With r²SCAN0, we obtain for ordered Sn0.5Ge0.5Se2 (#1) (remark: doubtful: it includes the strain energy of another functional's geometry) an enthalpy of mixing ΔH_mix from the Fdd2 end members GeSe2 and SnSe2 of 9.393 meV atom⁻¹. Calculations on intermetallic BaPtZn3 (010) (#36) (12.0 Å thick layer) with r²SCAN+SOC yield an E_vac − EF of 2.85 eV.